Crystal & Space group & Case & Functional & Remark & Result \\
\hline
In-Ga-Zn oxide (amorphous, 5:1:6 metal atomic ratio) & - & 90 O atoms, sample 6, generated by quenching, no defect introduced & r2SCAN & not checked against measurements; a learned potential made the glass & mean initial-state O 1s binding-energy shift (of the 7 bonded to 4 In, relative to the mean of all) 0.08 eV; mean initial-state O 1s binding-energy shift (of the 4 bonded to 1 In, 1 Ga and 1 Zn, relative to the mean of all) -0.15 eV; mean initial-state O 1s binding-energy shift (of the 5 bonded to 1 In, 1 Ga and 2 Zn, relative to the mean of all) 0.27 eV; mean initial-state O 1s binding-energy shift (of the 4 bonded to 1 In and 2 Zn, relative to the mean of all) -0.39 eV; mean initial-state O 1s binding-energy shift (of the 11 bonded to 1 In and 3 Zn, relative to the mean of all) -0.01 eV; mean initial-state O 1s binding-energy shift (of the 6 bonded to 4 Zn, relative to the mean of all) 0.05 eV \\
an intermediate of the gas-phase ligand exchange WH(O)F3 + BH3 → WH2(O)F2 + BH2F & - & singlet, with both the old and the new bonds & ωB97X-V & - & W-B distance (additional bond between the two reactants) 2.62 Å; W-B Mayer bond order (additional bond between the two reactants) 0.23; total Hirshfeld charge on the first reactant's atoms 0.07 e \\
Sn adatom on single-layer 1T-ZrS2 & - & - & transition-state theory on HSE06//r2SCAN+rVV10 with r2SCAN+rVV10's prefactor & the same calculation in r2SCAN+rVV10 missed its lab check on barriers; the program warned about an electronic state; may depend on the cell and k-mesh & rate per path of hopping in the easiest direction (25 °C) 44000 s⁻¹; rate per path of hopping in the easiest direction (100 °C) 1.6e+06 s⁻¹; rate per path of hopping in the easiest direction (250 °C) 9.3e+07 s⁻¹; rate per path of hopping in the easiest direction (400 °C) 8.9e+08 s⁻¹ \\
pristine Ir(111) & - & Cl atom (bonded to 3 Ir of the surface) of the adsorbed product of the step MoCl4* → MoCl3* + Cl* (earlier: MoCl5 dissociates at its bond to Cl), adsorbate coverage of 0.98 per nm² & RPBE ΔSCF on r2SCAN+rVV10 geometries & its lab check passed, but had no case like this; the product may have lower forms & core-level Cl 2p3/2 binding energy (from the Fermi level, calibrated to one measured line) 198.73 eV \\
hexagonal La2O3 & P-3m1 & Y on La's site next to a vacancy of O, charge -1, spin 1/2, on the O site with 6 La at a mean 2.73 Å, about C1 symmetry, nucleus: La with 7 O at 2.31 to 2.77 Å, 3.96 Å from the atom with the most spin & r2SCAN on HSE06 geometries & this charge is never the stable one; the defect's images may have set the spin's place & net spin on the atom (in its Voronoi cell) 0.007 electrons \\
InAlP2 (P-4m2) with Si on 12.5% of the In sites (1.4×10²¹ cm⁻³) & - & ordered alloy, periodic array of neutral dopants, at the undoped r2SCAN lattice, no spin-orbit coupling & r2SCAN & the same calculation in HSE06 missed its lab check & theoretical change in the band gap on doping (between the host-like band edges) -0.076 eV \\
pristine Ag(111) & - & ordered monolayer of the phosphonic acid C10H6F17O3P (R-PO(OH)2 → RPO3* + H2, R = 1H,1H,2H,2H-perfluorodecyl) & r2SCAN+rVV10 on rev-vdW-DF2 geometries & this kind of calculation missed its lab check & packing density with the lowest energy per molecule (out of 2.32, 2.78 and 3.47) 2.78 molecules/nm² \\
free-standing (001) slab of tetragonal (P42/nmc) HfO2 with 6 cation layers & - & indices w.r.t. 3.6×3.6×5.2 Å cell, O swapped for 2 F on both sides, 2× per side per 25 Å² & one-shot HSE06 on r2SCAN+rVV10 orbitals and geometries & not checked against measurements; the bare film is only metastable; it may have no barrier to the lower form; only metastable & energy change from the bare film (per O replaced by 2 F, taking up HF and giving off H2O, negative if favorable) -1.681 eV; change in ionisation energy from the bare film (from the bulk band edge, mean of both faces) 0.41 eV \\